DFT results

N on O's site in amorphous InGaZnO4, at an O site originally bonded to Ga at 1.86 Å, In at 2.17 Å, Zn at 2.18 Å, Zn at 2.19 Å
functional: HSE06 (relaxed in HSE06)
remark: a learned potential made the glass; not checked against measurements, and a related check on crystals missed; one site in one model
energy change on filling the oxygen vacancy from ½N₂ (charge 0 before and -1 after, Fermi level at the conduction band edge, negative if favourable): 0.22 eV
energy change on filling the oxygen vacancy from ½N₂ (charge +2 before and -1 after, Fermi level at the conduction band edge, negative if favourable): 0.13 eV